Calculated properties

- Sr3ZnNb2O9 (space group P-3m1), (10-11) surface, ending in half a plane of ZnO2 over SrO, from the bulk band edges: HSE06 electron affinity (EA) 2.34 eV
- SiS (space group Cmc2<sub>1</sub>), neutral Si vacancy, under silicon-rich conditions: r2SCAN+rVV10 net magnetic moment change Δμ 0.0 μ_B
- Pb<sub>x</sub>Mn<sub>1−x</sub>Se (x = 0.75) (space group Fm-3m), random alloy: r2SCAN+rVV10 E<sub>f</sub> -0.68 eV atom⁻¹
- BeMgTe<sub>2</sub>(101) (space group I-42d), a half layer of Te termination above Be and, on the other side, a half layer of Te termination above Mg: r2SCAN+rVV10 mean E<sub>surf</sub> 0.72 J m⁻², position of filled surface states above the valence band edge 1.11 eV, tensile surface stress averaged over both faces and all in-plane directions 0.2 N/m
- romarchite (SnO), vacancy-vacancy pair (V<sub>Sn</sub>–V<sub>Sn</sub>): HSE06 (remark: the host may rearrange around v_Sn–v_Sn(-2)) total magnetic moment in charge state -2 0 μ_B
- In<sub>5</sub>Y<sub>4</sub>La(001) (space group P4/mmm), In termination above Y, In, Y, In and Y and, on the other side, La termination above In: r²SCAN mean E<sub>surf</sub> 1.10 J m⁻², tensile surface stress averaged over both faces and all in-plane directions 1.1 N/m
- C<sub>10</sub>H<sub>8</sub>CoN<sub>6</sub>O<sub>4</sub>S<sub>2</sub>(011) (space group P-1), a half layer of S termination above a half layer of CN, a half layer of Co, a half layer of CN, a half layer of S and HO, from the bulk band edges: r2SCAN+rVV10 electron affinity (EA) 4.55 eV
- ZrBiAgS<sub>4</sub>(010) (space group Imma), a half layer of Bi termination above S, from the bulk band edges: r²SCAN electron affinity (EA) 4.16 eV